| Crystal | Symmetry | Functional | DOS at E_F [per eV per atom] |
|---|---|---|---|
| FeWP | #11 | DFT-r2SCAN | 0.64 |
| Ru4Tm3Ge13 | #223 | DFT-r2SCAN | 0.31 |
| AlRh2Sc3 | #123 | DFT-r2SCAN | 0.44 |
| ZnRh5Ca2Si2 | #127 | DFT-r2SCAN | 0.35 |
| NbTi3 | #194 | DFT-r2SCAN | 1.66 |
| Rh5BaSb3 | #63 | DFT-r2SCAN | 0.49 |
| Sc6GeSi2S3 | #12 | DFT-r2SCAN | 0.23 |
| ZnCoY | #38 | DFT-r2SCAN | 0.65 |
| TaFe2Ru | F-43m | DFT-r2SCAN | 0.28 |
| hP12-tungsten diboride | #194 | DFT-r2SCAN | 0.25 |
| RhMnScSi2 | #119 | DFT-r2SCAN | 0.33 |
| Ru2NiSc6 | #69 | DFT-r2SCAN | 0.38 |
| CeCrOSe2 | C2/m | DFT-r2SCAN | 0.45 |
| In2Ga | I4/mcm | DFT-r2SCAN | 0.39 |
| YAg4Al2 | I4/mmm | DFT-r2SCAN | 0.38 |
| Pt5TaTi2 | #72 | DFT-r2SCAN | 0.44 |